r2SCAN gives ordered Si0.25Ge0.75O2 in #3 a mixing energy relative to GeO2 and SiO2 in the Pbcn structure of 12.37 meV per atom.